Computed values

Crystal, Space group, System, Method, Result
BiCa2Pd2, -, "(100) film, about 8 Å thick (on the ordered crystal's own axes)", PBEsol, calculated bandgap energy 0.00 eV
In5GaSb6, P2, -, HSE06, calculated largest E_g near the Fermi energy 0.287 eV; calculated HOMO-LUMO gap 0.287 eV